compound, case, theory, remark, result
amorphous oxide of In and Ga in the atomic ratio 1:2, "O atom (bonded to 1 In and 2 Ga; 2.98 Å from the defect) at an O vacancy holding two H (charge 0; as two H on metals; the missing O was bonded to 2 In and 1 Ga; nearest metals Ga at 1.9 Å, Ga at 2.7 Å, In at 2.9 Å, Ga at 3.2 Å and In at 3.3 Å)", HSE06 on r²SCAN geometries, such values missed their lab check; a learned potential made the glass, NQCC C_Q for ¹⁷O 4.25 MHz
SiH2I2 adsorbed on Co/Si-terminated CoSi(100) precovered with 3.4 CH2CHCH2 per nm², 1.17 nm² cell, r²SCAN+rVV10//rev-vdW-DF2, "the same calculation in rev-vdW-DF2 missed its lab check on clean surfaces; the layer rearranges into a higher form than its reference, and a lower one may exist; it may split as it lands; the slab's lower magnetic state isn't used", "adsorption energy, with more negative values meaning stronger binding -1.82 eV"
polar Pca2₁ phase of Hf0.5Zr0.5O2 with 3.12 cat.% Ca and 3.12 cat.% W, "zero external stress, random alloy modelled by one Hf15Zr15CaWO64 SQS", r²SCAN+rVV10, -, "volume per cation 33.59 Å^3; average anion off-centring along the polar direction, relative to the fluorite sites 0.284 Å"
net deposition reaction MoI4(g) + 10/3 SiH3N(CH3)2(g) = MoSi2(s) + 4/3 SiI3N(CH3)2(g) + 2 CH3NCH2(g) + 6 H2(g), -, optB88-vdW//rev-vdW-DF2, "this method missed its lab check, putting depositions too far uphill", "electronic energy change of the reaction, ΔE -0.28 eV; Gibbs free energy of reaction at 200 °C and 1 bar partial pressure of each gas -3.30 eV; Gibbs free energy of reaction at 300 °C and 1 bar partial pressure of each gas -3.83 eV; Gibbs free energy of reaction at 400 °C and 1 bar partial pressure of each gas -4.36 eV"